DFT results

trigonal lithium niobate, point defect Mo_Li by r2SCAN with HSE06 band edges (remark: less sure for a partly filled d or f shell; a charge may not be stable; the host's gap is unsure) => (2+/3+) thermodynamic transition level above the valence band edge 3.21 eV, (2+/3+) thermodynamic transition level below the conduction band edge 1.82 eV
β-Ga2O3 (C2/m), Ag on Ga's site, on the Ga site with 6 O neighbours at a mean 2.00 Å, net spin 2 μB at charge 0 and 1 μB at charge -1 by r2SCAN meta-GGA (remark: this method missed its lab check) => (-/0) thermodynamic transition level above the valence band edge 1.74 eV, (-/0) thermodynamic transition level below the conduction band edge 1.28 eV
cubic yttrium oxide (Ia-3, no. 206), point defect Ir_Y, lattice site of multiplicity 8 and Wyckoff letter a, bonded to 6 O, bond lengths averaging 2.28 Å by G0W0 from r2SCAN + r2SCAN relaxation energies (remark: spin-orbit coupling matters here, and is left out; less sure for a partly filled d or f shell; a charge may not be stable; the host's gap may be too narrow; not converged with the cell's size; not checked against measurements) => (-/0) thermodynamic transition level above the valence band edge 4.94 eV, (2-/-) thermodynamic transition level above the valence band edge 4.95 eV
oxygen interstitial defect in amorphous In-Ga-Zn oxide of metal composition In:Ga:Zn = 4:2:3, site relaxing to a peroxide at q = 0, d(O–Zn) = 1.91 Å and d(O–In) = 2.18 Å on the first O, d(O–In) = 2.22, 2.28, 2.31 Å on the second by HSE06 hybrid DFT (remark: a learned potential made the glass; not checked against measurements, and a related check on crystals missed; one site in one model) => (2-/0) thermodynamic transition level above the valence band edge 1.06 eV
O atom adsorbed on the surface of a freestanding 1T-ZrS2 monolayer by rev-vdW-DF2 (remark: the same atoms are lower as another defect; such values missed their lab check) => (2-/0) thermodynamic transition level above the valence band edge 1.40 eV, (2-/0) thermodynamic transition level below the conduction band edge -0.27 eV, absolute (0/-2) transition level (vacuum level = 0) -5.19 eV
monoclinic hafnium oxide (P21/c, no. 14), point defect Co_i, μ_tot(q = -2) = 1 μB, μ_tot(q = -3) = 0 μB by HSE06 hybrid DFT (remark: one charge is never the lowest (negative U); may be a broken-symmetry spin state) => (3-/2-) thermodynamic transition level above the valence band edge 5.44 eV, (3-/2-) thermodynamic transition level below the conduction band edge 0.28 eV
4H-silicon carbide, point defect Pt_Si, at the h site of Si, total magnetic moment 2 μ_B for q = 0 and 3 μ_B for q = -1 by r2SCAN meta-GGA (remark: the spin is unsure; this method missed its lab check) => (-/0) thermodynamic transition level above the valence band edge 1.39 eV, (-/0) thermodynamic transition level below the conduction band edge 1.22 eV
vacancy of Se beside a vacancy of Se across the layer in free-standing monolayer 2H-MoSe2 by HSE06 hybrid DFT (remark: such values missed their lab check) => (-/0) thermodynamic transition level above the valence band edge 1.47 eV, (-/0) thermodynamic transition level below the conduction band edge 0.51 eV, absolute (0/-1) transition level (vacuum level = 0) -4.25 eV
copper interstitial in amorphous Zn2SiO4, energetically preferred site of each cell, arithmetic mean over cells by HSE06 on r2SCAN geometries (remark: not checked against measurements; a learned potential made the glass; a charge between them is left out, as it didn't stay on the guest) => (-/+) thermodynamic transition level above the valence band edge 3.60 eV
alpha-quartz SiO2 (P3221), Pd on Si's site, net spin 1 μB at charge +1 and 2 μB at charge 0 by HISS (remark: the spin is unsure; a lower state was found; this method missed its lab check) => (0/+) thermodynamic transition level above the valence band edge 1.16 eV, (0/+) thermodynamic transition level below the conduction band edge 7.82 eV
bromellite (beryllium oxide), point defect C_Be by G0W0 from r2SCAN + r2SCAN relaxation energies (remark: the host's gap may be too narrow; not converged with the cell's size; not checked against measurements) => (0/2+) thermodynamic transition level above the valence band edge 5.93 eV, (2-/0) thermodynamic transition level above the valence band edge 7.01 eV
w-aluminum nitride, point defect Al_i, lowest formation energy configuration for each q by DD-r2SCAN (remark: not checked against measurements) => (0/+) thermodynamic transition level above the valence band edge 5.62 eV, dε(+1/0)/dP, referenced to the VBM 11 meV/GPa, ∂(E_CBM − ε(+1/0))/∂P 33 meV/GPa
rutile titanium dioxide, point defect Cl_i by HSE06 hybrid DFT (remark: a lower state may be missing; the guest may have taken a host atom's site; the host's gap is unsure; this method missed its lab check) => (-/+) thermodynamic transition level above the valence band edge 1.94 eV, (-/+) thermodynamic transition level below the conduction band edge 1.47 eV
alpha-gallium nitride, point defect Cd_Ga, lowest formation energy configuration for each q by HSE06 hybrid DFT (remark: not checked against measurements) => (-/0) thermodynamic transition level above the valence band edge 0.52 eV, dε(0/-1)/dP, referenced to the VBM 0 meV/GPa, ∂(E_CBM − ε(0/-1))/∂P 39 meV/GPa; vs measured: GaN (P63mc): defect level above the valence band 550 meV (for Cd, acceptor on Ga site, low concentration)
hafnium ad-atom on a single freestanding sheet of 2H-phase WS2 by r2SCAN+rVV10 + spin-orbit coupling (remark: the same atoms are lower as another defect; such values missed their lab check) => (0/+) thermodynamic transition level above the valence band edge 1.04 eV, (0/+) thermodynamic transition level below the conduction band edge 0.67 eV, absolute (+1/0) transition level (vacuum level = 0) -4.68 eV, (-/0) thermodynamic transition level above the valence band edge 1.92 eV, (-/0) thermodynamic transition level below the conduction band edge -0.21 eV, absolute (0/-1) transition level (vacuum level = 0) -3.81 eV
Mo_S point defect in 1L Janus MoSSe (2H), free-standing by rev-vdW-DF2 (remark: such values missed their lab check) => (0/+) thermodynamic transition level above the valence band edge 0.45 eV, (0/+) thermodynamic transition level below the conduction band edge 1.17 eV, absolute (+1/0) transition level (vacuum level = 0) -5.42 eV, (-/0) thermodynamic transition level above the valence band edge 1.43 eV, (-/0) thermodynamic transition level below the conduction band edge 0.18 eV, absolute (0/-1) transition level (vacuum level = 0) -4.43 eV
triclinic HZO (HfZrO4) (P-1, no. 2), point defect Au_Zr, ordered alloy by G0W0 from r2SCAN + r2SCAN relaxation energies (remark: spin-orbit coupling matters here, and is left out; less sure for a partly filled d or f shell; the host's gap may be too narrow; not converged with the cell's size; not checked against measurements) => (2-/-) thermodynamic transition level above the valence band edge 3.25 eV, (3-/2-) thermodynamic transition level above the valence band edge 3.78 eV
vanadium on B's site in free-standing monolayer h-BN by HSE06 hybrid DFT (remark: such values missed their lab check) => (0/+) thermodynamic transition level above the valence band edge 0.92 eV, absolute (+1/0) transition level (vacuum level = 0) -5.65 eV, (-/0) thermodynamic transition level above the valence band edge 4.22 eV, absolute (0/-1) transition level (vacuum level = 0) -2.35 eV
wurtzite indium nitride, point defect Ta_i by r2SCAN with HSE06 band edges + a hydrogenic model with r2SCAN's band mass (remark: an unsure finite-size correction; a lower state may be missing; spin-orbit coupling matters here, and is left out; less sure for a partly filled d or f shell; this method missed its lab check) => (+/2+) thermodynamic transition level above the valence band edge 0.66 eV, (+/2+) thermodynamic transition level below the conduction band edge 0.02 eV, (0/+) thermodynamic transition level above the valence band edge 0.67 eV, (0/+) thermodynamic transition level below the conduction band edge 0.01 eV
Zn_Sn in free-standing puckered monolayer SnSe by r2SCAN+rVV10 + spin-orbit coupling (remark: an unsure charge correction; such values missed their lab check) => (0/2+) thermodynamic transition level above the valence band edge -0.39 eV, (0/2+) thermodynamic transition level below the conduction band edge 1.69 eV, absolute (+2/0) transition level (vacuum level = 0) -5.03 eV
O2-for-S substitution in a free-standing octahedral (1T) PtS2 monolayer by HSE06 hybrid DFT (remark: such values missed their lab check) => (0/+) thermodynamic transition level above the valence band edge -0.17 eV, (0/+) thermodynamic transition level below the conduction band edge 2.85 eV, absolute (+1/0) transition level (vacuum level = 0) -7.18 eV, (-/0) thermodynamic transition level above the valence band edge 2.74 eV, (-/0) thermodynamic transition level below the conduction band edge -0.05 eV, absolute (0/-1) transition level (vacuum level = 0) -4.28 eV
vacancy of S beside a vacancy of S across the layer in free-standing monolayer GeS (puckered) by r2SCAN+rVV10 (remark: such values missed their lab check) => (0/+) thermodynamic transition level above the valence band edge 0.17 eV, (0/+) thermodynamic transition level below the conduction band edge 1.81 eV, absolute (+1/0) transition level (vacuum level = 0) -5.17 eV, (-/0) thermodynamic transition level above the valence band edge 1.54 eV, (-/0) thermodynamic transition level below the conduction band edge 0.44 eV, absolute (0/-1) transition level (vacuum level = 0) -3.79 eV
hexagonal La2O3 (P-3m1), N on O's site next to N on O's site, in its lowest form at each charge by HSE06 hybrid DFT (remark: not checked against measurements) => (2+/3+) thermodynamic transition level above the valence band edge 2.38 eV, dε(+3/+2)/dP, referenced to the VBM 8 meV/GPa, ∂(E_CBM − ε(+3/+2))/∂P -3 meV/GPa
ruthenium interstitial in amorphous Ga2O3, energetically preferred site of each cell, arithmetic mean over cells by DD-PBE0 on r2SCAN geometries (remark: not checked against measurements; a learned potential made the glass; charge or spin leaves the guest in some cells; an electronic state is unsure; a charge between them is left out, as it didn't stay on the guest) => (-/+) thermodynamic transition level above the valence band edge 4.46 eV